HfO2(-111) (monoclinic, clean surface), surface O atom (bonded to 2 Hf, and to W of the adsorbate; level with the adsorbate-free surface's top heavy atom) beside intact adsorbed WF6, coverage 0.76 per nm² by r2SCAN on r2SCAN+rVV10 geometries (remark: at best metastable, as a reacted form is lower) => ground-state QTAIM charge of O -1.13 e, Bader charge of O with the core hole (hole charge included) -0.72 e
an As dangling bond (backed by two Ga and one Al) near the interface of Al2O3 on As-terminated GaAs(001), 1.0 Å into the GaAs from interface 2, the lower As-terminated (001) face of GaAs against Al2O3, total charge 0, reaction: As• + H2 → As-H + H by DFT-r2SCAN (remark: one path at one site in one model; the released atom ends up bonded, not free; only H's modes are counted, with one too many at the saddle; not checked against measurements) => zero-point energy of the transition state minus that of the reactant state, with hydrogen -0.058 eV, zero-point energy contribution to the forward reaction barrier for deuterium -0.041 eV, ZPE(transition state) − ZPE(final state) for hydrogen -0.053 eV, zero-point energy correction to the reverse barrier for deuterium -0.038 eV, zero-point vibrational energy (ZPVE) correction to the energy of reaction, with H -0.005 eV, reaction-energy shift from zero-point motion for ²H -0.004 eV
HfZrO4 in Pc, N on O's site next to a vacancy of O, an ordered alloy, in its lowest form at each charge by DFT-HSE06 (remark: the supercell may bias an open shell's anisotropy; its two charges lie on unlike sites or axes; not checked against measurements) => CTL (0/-1) referenced to the valence band edge, cell volume changed hydrostatically by -1.5% 4.094 eV, CTL (0/-1) referenced to the valence band edge, cell volume changed hydrostatically by +1.5% 4.084 eV, defect level E(0/-1) − Ev, (001) biaxial strain of -2% 4.220 eV, defect level E(0/-1) − Ev, uniaxially stressed along [100] to -1% strain 4.085 eV, defect level E(0/-1) − Ev, uniaxially stressed along [100] to +1% strain 4.089 eV
reactant complex of the gas-phase reaction HfCpCl3 + Si(OSiH3)3 → HfCpCl2 + SiCl(OSiH3)3, doublet; second reactant: a molecular model of an E′ centre, which is a threefold Si with an unpaired electron; surface modeled: silica by PW6B95-D3(BJ)//ωB97X-D3(BJ) (remark: not checked against measurements; strong spin-orbit coupling is left out) => enthalpy relative to the separated reactants at 298 K -72.4 kJ/mol
a-Al2O3 with 7.2 F/nm², ligand transfer F* + TiCl4 → Cl* + TiFCl3, which hands Cl to a top Al atom (originally bonded to 2 O and 2 F), 1.11 nm² cell by r2SCAN+rVV10 (remark: not checked against measurements; one patch of a glass that a learned potential made; the surface is metastable, as it has a lower form) => binding energy of the reactant on the surface before reaction (negative if bound) -1.02 eV, energy change of reaction, separated reactants to products after desorption 0.02 eV, energy of the adsorbed products relative to the separated reactants, before desorption -0.98 eV, desorption energy (E_des) of the gas-phase product 1.01 eV
clean TiN(100) slab, Pt atom (bonded to 4 C, and to Ti of the surface) of intact adsorbed Pt(MeCp)Me3, coverage 0.86 per nm² by r2SCAN ΔSCF on r2SCAN+rVV10 geometries (remark: not checked against measurements; partly dissociated, with a bond stretched by over 18%; less sure for a transition metal in a compound) => core-level Pt 4f7/2 binding-energy shift (relative to Pt bonded to 8 C in gaseous Pt(MeCp)Me3, after adding the adsorbate-free surface's work function) -3.47 eV, initial-state part of the Pt 4f7/2 shift (relative to Pt bonded to 8 C in gaseous Pt(MeCp)Me3, after adding the adsorbate-free surface's work function) -1.30 eV, final-state (screening) part of the Pt 4f7/2 shift (relative to Pt bonded to 8 C in gaseous Pt(MeCp)Me3, after adding the adsorbate-free surface's work function) -2.17 eV
gaseous nitrous oxide (N2O), N atom (bonded to N), isolated molecule by r2SCAN on r2SCAN+rVV10 geometries => ground-state QTAIM charge of N 0.37 e, Bader charge of N with the core hole (hole charge included) -0.07 e
vapor-phase abstraction reaction of ScCl3 with hydrogen atoms producing ScCl2 and HCl by transition-state theory with Eckart tunneling on ωB97M-V//ωB97X-D3(BJ) (remark: not checked against measurements; in ωB97M-V at 300 °C it's limited by the products' separation, so only an upper bound; overstated, as the saddle lies below the reactants) => log10 of the high-pressure-limit rate constant (cm³ molecule⁻¹ s⁻¹) at 100 °C -15.5, log10 of the high-pressure-limit rate constant (cm³ molecule⁻¹ s⁻¹) at 200 °C -13.9, log10 of the high-pressure-limit rate constant (cm³ molecule⁻¹ s⁻¹) at 300 °C -12.8, log10 of the high-pressure-limit rate constant (cm³ molecule⁻¹ s⁻¹) at 400 °C -12.1
asymmetric 53° grain boundary (12 -10 -2 3)/(-4 -6 10 13) in hcp Ru with interstitial O, site ranked 12 of 161 from the most stable by a learned potential, 0.77 solute atoms per nm² by DFT-PBEsol (remark: not checked against measurements; it moved off that site as it relaxed) => segregation energy relative to the most stable bulk Ru site (negative = bound) -2.64 eV
a-InGaZnO4 at a low density of 5.53 g/cm³, Zn atom (bonded to 4 O; 1.99 Å from the defect) at an O vacancy (charge +2; the missing O was bonded to 2 In, 1 Ga and 1 Zn; nearest metals Ga at 2.0 Å, Zn at 2.0 Å, In at 2.2 Å, In at 2.7 Å and In at 2.8 Å) by DFT-r2SCAN (remark: such values missed their lab check; a learned potential made the glass) => C_Q(⁶⁷Zn) 22.2 MHz, EFG asymmetry parameter η 0.86
clean NiAl(110) slab, Si atom (bonded to H and Cl, and to 2 Ni of the surface) of intact adsorbed SiH3Cl, coverage 1.08 per nm² by RPBE ΔSCF on r2SCAN+rVV10 geometries (remark: not checked against measurements; partly dissociated, with a bond stretched by over 18%; at best metastable, as a reacted form is lower) => Si 2p3/2 binding energy plus the adsorbate-free surface's work function, minus the 2p3/2 binding energy of Si bonded to 3 H and Cl in gaseous SiH3Cl -2.59 eV
isolated Ir adatom on strained Ta(110) (in-plane εxx = εyy = −1.5%) by r2SCAN+rVV10 (remark: not checked against measurements) => hopping diffusion barrier E_hop along the lowest-barrier direction 0.760 eV
the reaction HCN* → CH* + N* on Al-terminated θ-CuAl2(001) by harmonic transition-state theory on RPBE//rev-vdW-DF2 => 300 °C reverse rate constant per site at unit coverages, log10(k/s⁻¹) -8.2, log10 of the reaction probability per gas-surface collision at 300 °C -3.1
gas-phase reaction MoF6 + cyclo[NHSiH2NHSiH2] → Mo(cyclo[NSiH2NHSiH2])F5 + HF, second reactant: a molecular model of a silazane ring of two Si; surface modeled: silicon nitride by transition-state theory with Eckart tunneling on r2SCAN-D4//ωB97X-D3(BJ) (remark: not checked against measurements; a structure keeps a stray imaginary mode) => log10 of the high-pressure-limit rate constant (cm³ molecule⁻¹ s⁻¹) at 100 °C -22.8, log10 of the high-pressure-limit rate constant (cm³ molecule⁻¹ s⁻¹) at 200 °C -21.1, log10 of the high-pressure-limit rate constant (cm³ molecule⁻¹ s⁻¹) at 300 °C -20.0, log10 of the high-pressure-limit rate constant (cm³ molecule⁻¹ s⁻¹) at 400 °C -19.2
N-doped rutile TiO2 (2 N on O sites and 1 O vacancy per 16 formula units), lowest arrangement found, stress-free, space group Cm, the ideal rutile cell's axes a ≤ b by r2SCAN+rVV10 (remark: this method missed its lab check; the cell is polar, so this may be a frozen ferroelectric's response; undoped rutile TiO2 comes out much too soft) => soft-mode frequency (E ∥ a) 157 cm-1, soft-mode frequency along the b axis 157 cm-1, soft TO mode frequency for E ∥ c 51 cm-1, ratio of the soft-mode dielectric strength to the ionic permittivity along a 0.16, proportion of the ionic dielectric response along b arising from the soft phonon 0.16, soft-mode share of the c-axis lattice permittivity 0.54
non-crystalline Si3N4 with 4.3 surface NH2 and 4.3 surface NH per square nanometer, (ethylcyclopentadienyl)(pyrrolyl)ruthenium adsorbed, 1.16 nm² cell by HSE06-D3(BJ)//r2SCAN+rVV10 (remark: not checked against measurements; one patch of a glass that a learned potential made; the slab has a lower form) => adsorption energy of the intact molecule, negative when bound -1.05 eV